Al2Ga2Ge4TeSe3 (space group R3m, no. 160) | r²SCAN+rVV10 | energy above competing phases: 36 meV/atom | cohesive energy: 3.82 eV/atom
BeAl2SiO6 (space group Pna21) | r2SCAN | energy above competing phases: 49 meV/atom
BaSi2O5 (space group P21/c, no. 14) | r2SCAN | energy above competing phases: 142 meV/atom
CuGdGe24Si32P5H (space group P1, no. 1) | r2SCAN | energy above competing phases: 94 meV/atom
AlGa3Cu4Te8 (space group P-4, no. 81) | r²SCAN+rVV10 | energy above competing phases: 4 meV/atom | cohesive energy: 3.42 eV/atom
Zr8Rh4PdCu3Sn8 (space group P-4) | r2SCAN | energy above competing phases: -25 meV/atom | states at Fermi level: 0.34 per eV per atom
Cu3IrMg2 (space group P63/mmc, no. 194) | r2SCAN (remark: with spin-orbit coupling) | energy above competing phases: 42 meV/atom
Zr2Hf2Y3CsN8 (space group R-3m, no. 166) | r²SCAN+rVV10 | energy above competing phases: 43 meV/atom | cohesive energy: 6.70 eV/atom | states at Fermi level: 0.15 per eV per atom
MgIn9 (space group P2/m) | r²SCAN+rVV10 | energy above competing phases: -1 meV/atom | states at Fermi level: 0.41 per eV per atom
BiSI (space group P-3m1) | rev-vdW-DF2 (remark: with spin-orbit coupling) | energy above competing phases: 36 meV/atom
Pt2Ti4B9 (space group P3m1, no. 156) | r2SCAN | energy above competing phases: 62 meV/atom | cohesive energy: 6.61 eV/atom
GeSi35C36 (space group P3m1, no. 156) | r2SCAN | energy above competing phases: 28 meV/atom
Ba3PtV4P8O32 (space group P1, no. 1) | r²SCAN+U | energy above competing phases: 32 meV/atom
Zr19C16As4 (space group C2/m, no. 12) | r2SCAN | energy above competing phases: 50 meV/atom | states at Fermi level: 0.27 per eV per atom
Mg2CaTe3 (space group P63/mmc, no. 194) | r²SCAN+rVV10 | energy above competing phases: 35 meV/atom | cohesive energy: 3.51 eV/atom
Be3Zn2Ge2Si3N10 (space group Pmc21, no. 26) | HSE06 | energy above competing phases: 47 meV/atom